First-principles data

DFT-LDA run on rhombohedral SbP3 (R3) finished: Hill shear modulus = 17.42 GPa, Hill Young's modulus E_H = 46.03 GPa, elastic modulus C11 = 73.16 GPa, elastic modulus C12 = 39.18 GPa, elastic modulus C13 = 30.39 GPa, elastic modulus C33 = 50.30 GPa
MACE-MPA-0 (machine-learned potential) run on orthorhombic vanadium iron nitride V3FeN (Cmcm) finished: Hill shear modulus = 63.71 GPa, Hill Young's modulus E_H = 170.4 GPa, polycrystalline Poisson's ratio ν (Hill average) = 0.337, isotropic aggregate V_P = 6.190 km/s, aggregate shear-wave velocity V_S = 3.068 km/s, θ_D from elastic constants = 462.0 K
PET-OMat-S (machine-learned potential) run on hexagonal AlTi4SiC2 (P-6m2) finished: Hill shear modulus = 113.0 GPa, Hill Young's modulus E_H = 270.2 GPa, elastic modulus C11 = 289.4 GPa, elastic modulus C12 = 79.75 GPa, elastic modulus C13 = 67.47 GPa, elastic modulus C33 = 322.3 GPa
DFT (PBEsol) run on orthorhombic scandium indium gallium oxide ScInGa2O6 (Imm2) finished: Hill shear modulus = 77.96 GPa, Hill Young's modulus E_H = 205.7 GPa, highest Γ-point phonon frequency of the simulation cell = 659.8 cm^-1, enthalpy of mixing ΔH_mix from the P63/mmc end members InGaO3 and ScGaO3 = 17.67 meV atom⁻¹, polycrystalline Poisson's ratio ν (Hill average) = 0.319, isotropic aggregate V_P = 7.102 km/s
MACE-MPA-0 (machine-learned potential) run on monoclinic Ni2VTiSiGe3 (C2/m) finished: Hill shear modulus = 41.92 GPa, Hill Young's modulus E_H = 115.5 GPa, highest Γ-point phonon frequency of the simulation cell = 320.4 cm^-1, polycrystalline Poisson's ratio ν (Hill average) = 0.378, isotropic aggregate V_P = 5.460 km/s, aggregate shear-wave velocity V_S = 2.417 km/s
PET-OMat-S+D3(BJ) (machine-learned potential) run on orthorhombic Al3GaInAs3Sb2 (C222) finished: Hill shear modulus = 30.81 GPa, Hill Young's modulus E_H = 78.83 GPa, highest Γ-point phonon frequency of the simulation cell = 358.8 cm^-1, enthalpy of mixing ΔH_mix from the I-4m2 end members Ga2Al3As3Sb2 and In2Al3As3Sb2 = -0.274 meV atom⁻¹, polycrystalline Poisson's ratio ν (Hill average) = 0.279, empirically estimated Vickers hardness = 4.652 GPa
PET-MAD-S 1.6 (machine-learned potential) run on monoclinic intermetallic V10Mo (C2/m) finished: Hill shear modulus = 34.13 GPa, Hill Young's modulus E_H = 94.46 GPa, polycrystalline Poisson's ratio ν (Hill average) = 0.384, isotropic aggregate V_P = 5.211 km/s, aggregate shear-wave velocity V_S = 2.261 km/s, θ_D from elastic constants = 317.9 K
PET-OMat-S (machine-learned potential) run on Pt5Ni4 (I4/mmm) finished: Hill shear modulus = 75.59 GPa, Hill Young's modulus E_H = 203.1 GPa, elastic modulus C11 = 329.5 GPa, elastic modulus C12 = 149.0 GPa, elastic modulus C13 = 181.3 GPa, elastic modulus C33 = 265.1 GPa
PET-OMAD-S (machine-learned potential) run on Sn6Se4S (C2) finished: Hill shear modulus = 11.54 GPa, Hill Young's modulus E_H = 31.56 GPa, highest Γ-point phonon frequency of the simulation cell = 185.0 cm^-1, polycrystalline Poisson's ratio ν (Hill average) = 0.368, isotropic aggregate V_P = 2.968 km/s, aggregate shear-wave velocity V_S = 1.358 km/s
PET-OMAD-S (machine-learned potential) run on triclinic GaAl2Zn3Au3Ti3 (P-1) finished: Hill shear modulus = 50.66 GPa, Hill Young's modulus E_H = 133.8 GPa, highest Γ-point phonon frequency of the simulation cell = 330.8 cm^-1, enthalpy of mixing ΔH_mix from the Pmmm end members TiAuZnGa and TiAuZnAl = 0.861 meV atom⁻¹, polycrystalline Poisson's ratio ν (Hill average) = 0.321, isotropic aggregate V_P = 4.490 km/s
PET-OMat-S (machine-learned potential) run on rhombohedral calcium bismuth antimonide Ca2BiSb (R3m) finished: Hill shear modulus = 15.49 GPa, Hill Young's modulus E_H = 40.06 GPa, elastic modulus C11 = 54.86 GPa, elastic modulus C12 = 28.37 GPa, elastic modulus C13 = 17.06 GPa, elastic modulus C33 = 56.93 GPa
DFT (PBEsol) run on triclinic copper nickel vanadium oxide CuNi3V4O14 (P1) (remark: doubtful) finished: Hill shear modulus = 31.28 GPa, Hill Young's modulus E_H = 84.65 GPa, highest Γ-point phonon frequency of the simulation cell = 925.8 cm^-1, maximum local spin moment = 1.460 Bohr magnetons, enthalpy of mixing ΔH_mix from the C2/c end members Cu2V2O7 and Ni2V2O7 = -2.200 meV atom⁻¹, polycrystalline Poisson's ratio ν (Hill average) = 0.353
SevenNet-l3i5 (machine-learned potential) run on Rh4Ni (I4/m) finished: Hill shear modulus = 95.57 GPa, Hill Young's modulus E_H = 255.5 GPa, elastic modulus C11 = 358.7 GPa, elastic modulus C12 = 196.6 GPa, elastic modulus C13 = 225.7 GPa, elastic modulus C33 = 335.4 GPa
HSE06 hybrid DFT run on Rh4Ni2In2BC (I4/mmm) finished: Hill shear modulus = 59.52 GPa, Hill Young's modulus E_H = 163.6 GPa, highest Γ-point phonon frequency of the simulation cell = 717.4 cm^-1, enthalpy of mixing ΔH_mix from the P4/mmm end members Rh2NiInB and Rh2NiInC = 0.697 meV atom⁻¹, polycrystalline Poisson's ratio ν (Hill average) = 0.374, isotropic aggregate V_P = 5.420 km/s
PET-MAD-S 1.6 (machine-learned potential) run on monoclinic intermetallic Ba3SrAu4Sn2 (C2) finished: Hill shear modulus = 16.70 GPa, Hill Young's modulus E_H = 44.50 GPa, highest Γ-point phonon frequency of the simulation cell = 117.3 cm^-1, enthalpy of mixing ΔH_mix from the Immm end members Ba2Au2Sn and Sr2Au2Sn = 7.945 meV atom⁻¹, polycrystalline Poisson's ratio ν (Hill average) = 0.333, isotropic aggregate V_P = 2.793 km/s
PET-OMAD-S (machine-learned potential) run on monoclinic HgMgTeSe (Pm) finished: Hill shear modulus = 11.64 GPa, Hill Young's modulus E_H = 31.94 GPa, highest Γ-point phonon frequency of the simulation cell = 267.9 cm^-1, enthalpy of mixing ΔH_mix from the Pmn21 end members MgHgTe2 and MgHgSe2 = 11.43 meV atom⁻¹, polycrystalline Poisson's ratio ν (Hill average) = 0.372, isotropic aggregate V_P = 3.126 km/s